* clean anatase TiO2(101), surface O atom (bonded to 2 Ti, and to Hf of the adsorbate; 0.1 Å above the adsorbate-free surface's top heavy atom; one of 2 alike) beside intact adsorbed HfI4, at a coverage of 0.86/nm²: PBEsol ΔSCF on r2SCAN+rVV10 geometries (remark: its lab check passed, but had no case like this) EB(O 1s) (adsorbate-free surface E_vac = 0, calibrated to one experimental line) 535.80 eV, ΔBE(O 1s) vs. the substrate peak 0.13 eV
* α-cristobalite SiO2(101) with 4.9 single silanols per nm², reaction O-GeF3* + H2O → O-GeF2(OH)* + HF (co-reactant's ligand exchange; following O-H* + GeF4 → O-GeF3* + HF; the grafted Ge is bonded to one O of the surface), 1.63 nm² cell: r2SCAN+rVV10 final length of the Ge-O bond formed in the reaction 1.74 angstrom, final length of the H-O bond formed in the reaction 0.98 angstrom
* amorphous In-Ga-Zn-O (In:Ga:Zn = 3:1:1), In atom (bonded to 6 O at 2.09 to 2.36 Å), non-defective cell, melt-quench realization 5: HSE06 on r2SCAN geometries (remark: such values missed their lab check, which had only other elements; a learned potential made the glass) ¹¹⁵In NQCC (C_Q) -201 MHz
* the gas-phase dissociative electron attachment e⁻ + Mo(NtBu)Me → MoMe + NtBu⁻: CCSD(T)//ωB97X-D3(BJ) (remark: not checked against measurements; some of this molecule's thresholds have a large triples correction) thermochemical threshold at 0 K 4.15 eV
* adsorbed cyclic CCHCHCHCHCH on the Ti5Si3(0001) surface exposing both Si and Ti: rev-vdW-DF2 (remark: this method missed its lab check; the program warned about an electronic state) E_f (vs. CH4(g), H2(g)) 4.94 eV
* rhodium silicide (RhSi) (No. 62), one He atom captured by the Si monovacancy, He coordinated by 4 Rh: r2SCAN He Bader charge -0.07 e, He Bader volume 5.3 Å^3
* 4H-silicon carbide (No. 186), C_{Si}-N_{C}, ground-state configuration in each charge state: HSE06 (remark: not checked against measurements) V_rel (q = 0) -7.5 Å^3, strain derivative of the formation energy in charge state 0 under tensile biaxial strain in the (001) plane 119 meV/%, strain derivative of the defect formation energy for uniaxial stress along [100] (tensile strain positive), charge state 0, minimum over defect orientations -12 meV/%, highest slope of formation energy vs. tensile strain among defect orientations, uniaxial stress along [100], charge 0 165 meV/%
* gas-phase abstraction ScCp2Cl + H → ScCp2 + HCl: PW6B95-D3(BJ)//ωB97X-D3(BJ) (remark: the same calculation in ωB97M-V missed its lab check on transition metals' reaction enthalpies) enthalpy change of the reaction at 298 K 56.1 kJ mol⁻¹
* Ge diffusion in bulk fcc Ir: RPBE (remark: the same calculation in r2SCAN missed its lab check) substitutional Ge energy relative to the most stable Ge site there 0.00 eV, excess energy of the Ge_Ir–V_Ir defect complex over the most favorable Ge state there 1.24 eV
* non-crystalline Ga-Zn oxide of metal composition Ga:Zn = 1:5, O atom (bonded to 1 Ga and 2 Zn; 2.62 Å from the defect) at an O vacancy holding one H (charge +1; as H on metal; the missing O was bonded to 1 Ga and 3 Zn; nearest metals Zn at 1.9 Å, Ga at 2.0 Å, Zn at 2.0 Å, Zn at 2.4 Å and Zn at 3.1 Å): HSE06 on r2SCAN geometries (remark: such values missed their lab check; a learned potential made the glass) C_Q(¹⁷O) 5.40 MHz
* O vacancy near the a-Al2O3/monolayer-WSe2 interface, within amorphous Al2O3 at 4.3 Å from interface 2, bonded neighbors of site: 3 Al, EF − EV(monolayer WSe2) = 0, vs. molecular O2: HISS (remark: one site in one model; not checked against measurements) ΔEf, charge state +1 5.13 eV, ΔEf, charge state 0 6.55 eV
* niobium disilicide (NbSi2) (No. 180), freestanding 0.78-nm-thick (10-11)-oriented thin film, 20 atomic planes, both surfaces truncated at the Si plane 0.67 Å above the next Si plane, current in the [1-210] direction at 300 K: PBEsol on rescaled r2SCAN geometries (remark: not checked against measurements; partly reconstructed from the ideal cut) ballistic conductance per unit width 1.79 G₀/nm, ballistic conductance per unit area 0.179 ×10¹⁵ S/m², ballistic conductance per unit area relative to bulk 0.496, conductivity normalised by its bulk value at the same constant τ 0.332
* bare Cu(111) slab, surface Cu atom (bonded to H and 9 Cu; 0.1 Å above the adsorbate-free surface's top heavy atom; one of 3 alike) beside the adsorbed product of the step H2O → OH* + H* (H2O dissociates at a bond to H), at a coverage of 1.14/nm²: PBEsol ΔSCF on r2SCAN+rVV10 geometries (remark: the product may have lower forms) Cu 2p3/2 binding energy (referenced to the Fermi level, calibrated to one measured line) 932.71 eV, ΔBE(Cu 2p3/2) vs. the substrate peak -0.10 eV
* SiH4 on CoSi2(111), Si termination, precovered with 3.4 (EtCp) per nm², simulation cell of 1.49 nm² in the surface plane: RPBE//rev-vdW-DF2 (remark: the same calculation in rev-vdW-DF2 missed its lab check on clean surfaces; the layer has a lower arrangement that the search missed) adsorption energy, with more negative values meaning stronger binding 0.16 eV
* initially bare Si(100), with buckled dimers (p(2×2)), after adsorbing 6.8 N per nm², 1.18 nm² cell: r2SCAN+rVV10 (remark: a rebuilt layer, which a real surface needn't reach; this method missed its lab check on level shifts) highest occupied state of the slab's upper half relative to the vacuum level -5.10 eV, LUMO energy of the top half of the slab with respect to the vacuum level -4.75 eV
* reaction HI* → H* + I* on Ru(0001) precovered with 1.9 chd per nm², 1.59 nm² cell, chd: 1,3-cyclohexadiene: rev-vdW-DF2 (remark: the saddle is mainly another motion than the bond's breaking) r(I···H) of the scissile bond in the transition structure 1.76 angstrom, ν‡ (magnitude of the imaginary frequency, fixed slab) 272 cm⁻¹, q_ads(TS), net Bader charge 0.01 e, ZPE correction to Ea,fwd -0.02 eV